Crystal  Symmetry  Case  Method  Remark  Result  measured
CsBrF6  R-3  -  PBE0@PBE  -  calculated bandgap 6.09 eV  -
ZrNbMo2  Fm-3m  -  r²SCAN  -  bulk modulus B$_{0}$ 186 GPa  -
MgGeN2  P3m1  -3% biaxial strain in the (0001) plane  GGA-PBEsol  doubtful  hole effective mass m$_{h}$* harmonically averaged over directions 0.570 m0  -
Cu3Au-type ZrIr$_{3}$  -  -  GGA-PBEsol  -  density of states within about 0.2 eV of the Fermi energy 0.671 states/eV per atom; average Fermi velocity 5.247 10⁵ m/s; ħω_p (directional average) 6.252 eV; (ρλ)_avg over directions 7.705 10⁻¹⁶ Ω m²  -
TaSiC2  R3m  -  r²SCAN  -  E$_{form}$ -0.02 eV atom⁻¹  -
rocksalt BaS  Fm$\bar{3}$m  biaxial ε$_{∥}$ = -1%, (001) plane  PBE+D3  -  calculated lowest direct band-gap energy E$_{dir}$ 2.392 eV  unstrained BaS (NaCl structure, Fm-3m): smallest direct gap = 3.94 eV (2 K, at X)
LiTlGe  F$\bar{4}$3m  -  PET-OMAD-S (machine-learned potential)  without LO-TO splitting  top zone-centre optical mode 227 cm⁻¹  -
β1-NiZn  P4/mmm  -  GGA-PBEsol  -  ρ(300 K) 3.7 μΩ cm  -